Calculations on TaK₁₂O₆ (space group R-3) with r2SCAN, for the best-conducting or the mean polarisation yield a lowest plasmon excitation energy (polarization-averaged or polarized along the best-conducting direction) of 1.97 eV. Calculations on Zn2GaAl3 (space group P-3m1) with r2SCAN, for the best-conducting or the mean polarisation yield a lowest plasmon excitation energy (polarization-averaged or polarized along the best-conducting direction) of 14.63 eV. Calculations on Rb3Cu5Se5 (space group P4/nmm) with r2SCAN+rVV10, for the best-conducting or the mean polarisation yield a lowest plasmon excitation energy (polarization-averaged or polarized along the best-conducting direction) of 1.26 eV. With r2SCAN, for the best-conducting or the mean polarisation, we obtain for half-Heusler SnCuMg a lowest plasmon excitation energy (polarization-averaged or polarized along the best-conducting direction) of 2.06 eV.